Simulation summary

r2SCAN+SOC predicts that a (001) slab of Pt1 Rh2 (space group I4/mmm, #139) (thickness t = 11.5 Å) has a vacuum work function of 5.16 eV.
PBEsol gives a (11-20) slab of F2 Ni1 Pt1 (space group R-3m, #166) (thickness t = 8.4 Å) a vacuum work function of 5.01 eV.
HSE06 predicts that a (100) slab of B1 Y1 (space group Cmcm, #63) (thickness t = 5.3 Å) has a vacuum work function of 3.70 eV.
SCAN+rVV10 gives a (0001) slab of Mo6 V1 (space group R-3m, #166) (thickness t = 18.8 Å) a vacuum work function of 4.11 eV.
r2SCAN+rVV10 gives a (100) slab of Cr1 Rh1 (space group Cmmm, #65) (thickness t = 5.7 Å) a vacuum work function of 4.78 eV.
vdW-DF2 predicts that a (101) slab of La2 O2 Sn3 Y4 (space group I4/mmm, #139) (thickness t = 4.6 Å) has a vacuum work function of 2.14 eV.
v2-sregTM predicts that a (110) slab of L21 YAu2In (thickness t = 7.3 Å) has a vacuum work function of 3.93 eV.
r²SCAN predicts that a (001) slab of Ca2 N5 W2 (space group C2/m, #12) (thickness t = 11.4 Å) has a vacuum work function of 2.70 eV.
rVV10 gives a sheet of Ti2VSe6 (space group C2/m) (1 layer) a vacuum work function of 5.50 eV.
r2SCAN+D3(BJ)-ATM predicts that a (110) slab of Cu4 Mo1 Pt5 (space group P4/mmm, #123) (thickness t = 7.8 Å) has a vacuum work function of 5.09 eV.
r²SCAN predicts that a (100) slab of Ga2 Po1 Se4 (space group I4/m, #87) (thickness t = 3.8 Å) has a vacuum work function of 6.16 eV.
PBEsol predicts that a (101) slab of As4 Ba1 Co6 (space group I4/mmm, #139) (thickness t = 3.7 Å) (remark: doubtful) has a vacuum work function of 4.07 eV.